With PBEsol, we obtain for ordered Si0.5Sn0.5 (space group P63mc, no. 186) a computed minimum direct band gap of 0.327 eV.
Calculations on potassium lead iridium hydride (KPbIrH6) (space group P3m1, no. 156) with r2SCAN (remark: without LO-TO splitting) yield a highest Γ-point phonon frequency of 2059 cm⁻¹.
Calculations on ordered Ba0.5Ca0.5NbB4 (space group Immm, no. 71) with AM05 yield an enthalpy of formation of -0.4 eV per atom.
Calculations on ordered AlP0.4As0.2Sb0.4 (space group R3m, no. 160) with PBEsol yield a computed minimum direct band gap of 0.452 eV.
With HSE06, we obtain for TaNb2Ru intermetallic (space group F-43m, no. 216) a computed bandgap of 0.0 eV.
With N12-SX, we obtain for NaRa2O6Br (space group Fm-3m) (remark: without LO-TO splitting) a highest Γ-point phonon frequency of 667 cm⁻¹.
With r2SCAN, we obtain for Ba2Zn2BiSbF2 (space group P4mm, no. 99) an enthalpy of formation of -2.0 eV per atom.
Calculations on Cd2MgSeTe2 (space group Imm2, no. 44) with r2SCAN yield an enthalpy of formation of -0.8 eV per atom.
Calculations on MgZrO3 (space group Imma) with PBEsol yield a volume of 12 Å³ per atom.
Calculations on Sn3O4 (space group Pbam) with HSE06 yield a computed bandgap of 1.8 eV. As measured, Sn3O4 (phase not stated) has a band gap of 2.9 eV (approximate value).
Calculations on IrInO4 (space group P21/c) with r2SCAN yield a computed bandgap of 0.0 eV.
With PET-OMAD-S (machine-learned potential), we obtain for PbGe3Si (space group Imm2, no. 44) an enthalpy of formation of 0.2 eV per atom.
Calculations on ordered Cd0.5Hg0.5Se0.25Te0.75 (space group R3m, no. 160) with PBEsol (remark: without LO-TO splitting) yield a highest Γ-point phonon frequency of 179 cm⁻¹.
Calculations on MgTlInZnF6 (space group F-43m, no. 216) with HSE06 yield a calculated density of 6.161 g/cm³, an average distance from each atom to its closest neighbor of 2.223 angstrom, a lattice parameter along the a axis of 8.261 angstrom, an average distance d_avg from Tl to the 12 nearest atoms of 2.921 angstrom and an average distance d_avg from In to the 12 nearest atoms of 2.921 angstrom.
Calculations on gold tin antimonide (Au2SnSb2) (space group R-3m, no. 166) with r2SCAN yield an enthalpy of formation of 0.0 eV per atom.
With PBEsol, we obtain for β-MoGe2 (uniaxial ε_[001] = +1.6%, ε⊥ = 0) (remark: without LO-TO splitting) a highest Γ-point phonon frequency of 256 cm⁻¹.
With r2SCAN, we obtain for Ge6MoWCo4 (space group I4/mmm) a calculated density of 10.14 g/cm³, an average distance from each atom to its closest neighbor of 2.543 angstrom, a lattice parameter along the a axis of 4.245 angstrom, a c-axis lattice parameter of 17.29 angstrom and an average Ge-site bond length (first coordination sphere) of 2.525 angstrom.
Calculations on sodium lithium tantalum sulfide (Na2LiTaS4) (space group P-42m, no. 111) with LDA (remark: doubtful) yield a directional harmonic mean hole mass ⟨1/mh*⟩⁻¹ of 3.130 m_e.
Calculations on RbK4CuO2S (space group P4/mmm, no. 123) with r2SCAN (remark: doubtful) yield a conduction-band effective mass of 0.76 m_e.
With PBEsol, we obtain for platinum sulfide (PtS) (space group R3m, no. 160) (remark: without LO-TO splitting) a highest Γ-point phonon frequency of 380 cm⁻¹.
With PBEsol, we obtain for VSi4C5 (space group P3m1, no. 156) an enthalpy of formation of -0.1 eV per atom.
With PET-OMAD-S (machine-learned potential), we obtain for Sc6B2InSn (space group Fm-3m, no. 225) an enthalpy of formation of -0.5 eV per atom.
With HSE06, we obtain for Ti3Mo2Zn intermetallic (space group P4/mmm, no. 123) a computed bandgap of 0.0 eV.
Calculations on CuBrCl (space group P21/m, no. 11) (using the AgBrCl cell parameters) with HSE03 yield a net magnetization of 0.3 μB/atom.
Calculations on Zr3Cu2 intermetallic (space group I4/mmm, no. 139) with rVV10 yield a volume of 19 Å³ per atom.
Calculations on K2CaH3F (space group Immm, no. 71) (+0.5% (001) biaxial strain) with HSE06 (remark: without LO-TO splitting) yield a highest Γ-point phonon frequency of 1225 cm⁻¹.
With PBEsol, we obtain for silver cadmium tin bromide (Ag2CdSnBr6) (space group R3, no. 146) (remark: doubtful) a conduction-band effective mass of 0.55 m_e.
Calculations on thortveitite-type Sc2Si2O7 (+3% (100) biaxial strain) with r2SCAN+D3(BJ)-ATM yield a strain-induced change in total energy of 16.91 meV atom⁻¹ and a mean in-plane stress σ∥ (positive = tensile) of 7.830 GPa.
Calculations on NaS (space group P-1) with r2SCAN yield a static dielectric constant κ of 6.
With r2SCAN, we obtain for Cd2Zn3S2Se3 (space group Imm2) (-0.75% uniaxial strain along [010]) a computed minimum direct band gap of 1.502 eV.
Calculations on TiS2 (space group P42/mnm) with r2SCAN yield a lowest zone-center optical phonon frequency (negative if imaginary) of 51.77 cm⁻¹.
Calculations on HfPtSSe3 (space group Pm, no. 6) with optB88-vdW yield a lowest zone-center optical phonon frequency (negative if imaginary) of 64.21 cm⁻¹.